Calculated properties

When a Ga atom (bonded to 4 O; 2.67 Å from the defect) at an O vacancy (charge +2; the missing O was bonded to 2 Ga and 1 Zn; nearest metals Ga at 2.1 Å, Ga at 2.7 Å, Zn at 2.7 Å, Ga at 3.4 Å and Zn at 3.9 Å) in amorphous InGaZnO4 (cooled at 270 K/ps) is calculated with DFT-r2SCAN (remark: such values missed their lab check; a learned potential made the glass), the quadrupole coupling C_Q of ⁷¹Ga is -23.1 MHz and the field-gradient asymmetry η is 0.88.